First-principles data

Compound, Space group, Case, Theory, Remark, Result
ordered Hf0.25Zr0.75O2, I-42m, "neutral V_Zr center (site 1 of 2), 24-atom cell", PBE, -, theoretical gap between filled and empty levels 0.000 eV
rock salt AlAs, -, -, LDA, doubtful, density of states within about 0.4 eV of the Fermi level 0.351 states/eV per atom
LuGaO3, R32, -, MACE-MPA-0 (machine-learned potential), -, volume 12 Å³ per atom
MnFe3F8, Cmmm, "neutral Mn_Fe center (site 1 of 2), 24-atom cell, from the pure elements", PBEsol, not the ground state, formation energy -1.1 eV